WSi2 (I4/mmm), W_i center
functional: r²SCAN
remark: not checked against measurements; its lowest form is W on Si's site plus Si interstitial; may not be converged with the cell's size
effective defect formation energy in the stoichiometric compound at 300 °C: 9.80 eV
E_bind (positive means attraction) for W on Si's site and Si interstitial: 1.37 eV